Simulation summary

Task: estimate the r2SCAN+rVV10 result for the band of the Si-O stretch of OH bonded to Si (mixed with the bend of OH bonded to Si; motion of the slab's own bonds; the higher in wavenumber of 2 such; one mode per cell) at the reacting site before the step Zr-O-H* + Hf(NMe2)4 → Zr-O-Hf(NMe2)3* + HNMe2 (earlier: ZrCl4 binds at O-H and loses Cl as HCl, then H2O replaces the grafted group's Cl with OH, releasing HCl (three times)) on α-cristobalite SiO2(101) with 4.9 single silanols per nm² (1.6 nm² cell) (remark: such values missed their lab check in r2SCAN+rVV10).
Answer: harmonic wavenumber 1008 cm^-1

Task: estimate the r2SCAN+rVV10 result for the band of the C-C stretch of CH3 bonded to C (mixed with the N-C stretch of CH3 bonded to N; N-C stretch of CH2 bonded to C and N; the 2nd highest in wavenumber of 3 such; one mode per cell) at the reacting site after the step Si-H* + Hf(NEtMe)4 → Si-Hf(NEtMe)3* + HNEtMe on H-saturated Si(100)-2×1 (two H per dimer, one on each Si) (slab model with a cell area of 1.2 nm²) (remark: the product may have lower forms).
Answer: harmonic wavenumber 1008 cm^-1